Formula; Symmetry; Case; Functional; Result
hexagonal BaCuAlSi₂S₇; P6₁; -; r2SCAN meta-GGA; "density 3.20 g/cm³; cohesive energy 4.44 eV/atom"
rhombohedral YO; R3̄m; -; r2SCAN meta-GGA; "density 4.82 g/cm³; energy above competing phases 88 meV/atom; cohesive energy 6.62 eV/atom; states at Fermi level 0.18 per eV per atom"
tetragonal KNaFeAlO₄; P4₁; -; r²SCAN+U; density 3.05 g/cm³
orthorhombic Ta₂CoNiB₂; Pmc2₁; -; DFT (PBEsol); "density 12.98 g/cm³; energy above competing phases 4 meV/atom; states at Fermi level 0.55 per eV per atom"
monoclinic Lu₂HfTi₃Ga₃N₃; Cm; -; r2SCAN meta-GGA; "density 8.75 g/cm³; energy above competing phases 37 meV/atom; cohesive energy 5.64 eV/atom; states at Fermi level 0.41 per eV per atom"
orthorhombic Ca₂SnN; Cmcm; -; r2SCAN meta-GGA; "density 4.08 g/cm³; energy above competing phases 13 meV/atom; cohesive energy 3.92 eV/atom; states at Fermi level 0.16 per eV per atom"
tetragonal BeGeAs₂; I4̄2d; -; r2SCAN meta-GGA; "density 4.86 g/cm³; energy above competing phases -66 meV/atom; cohesive energy 3.60 eV/atom"
cubic TiTa₃W₄; Im3̄m; -; r2SCAN meta-GGA; "density 16.59 g/cm³; cohesive energy 7.59 eV/atom; states at Fermi level 1.001 per eV per atom"
cubic Sc₃Bi; Pm3̄m; -; r²SCAN+rVV10; "density 6.04 g/cm³; energy above competing phases 85 meV/atom; cohesive energy 4.22 eV/atom; states at Fermi level 0.70 per eV per atom"
rhombohedral In₃ClF₂; R3; -; r²SCAN+rVV10; "density 4.92 g/cm³; energy above competing phases 91 meV/atom; cohesive energy 3.35 eV/atom"
tetragonal Hf₂FeCoSb₂; P4̄m2; -; r2SCAN meta-GGA; "density 10.58 g/cm³; energy above competing phases 46 meV/atom; cohesive energy 5.04 eV/atom; states at Fermi level 0.32 per eV per atom"
rhombohedral LiTa₄ON₂; R3̄m; treated as non-magnetic; r2SCAN meta-GGA; "density 12.72 g/cm³; cohesive energy 6.76 eV/atom; states at Fermi level 0.532 per eV per atom"
tetragonal La₁₄P₁₂Br₃; I4/m; -; r²SCAN+rVV10; "density 5.10 g/cm³; cohesive energy 5.48 eV/atom; states at Fermi level 0.23 per eV per atom"
orthorhombic YB₂C₄; Cmcm; -; DFT (PBEsol); "density 3.46 g/cm³; energy above competing phases 98 meV/atom; states at Fermi level 0.21 per eV per atom"
Sc2NbWC3H; R3m; -; r2SCAN meta-GGA; "density 7.42 g/cm³; energy above competing phases 86 meV/atom; cohesive energy 6.51 eV/atom; states at Fermi level 0.29 per eV per atom"
HfTa5C4; C2/m; -; r2SCAN meta-GGA; "density 14.31 g/cm³; energy above competing phases 107 meV/atom; cohesive energy 8.34 eV/atom; states at Fermi level 0.27 per eV per atom"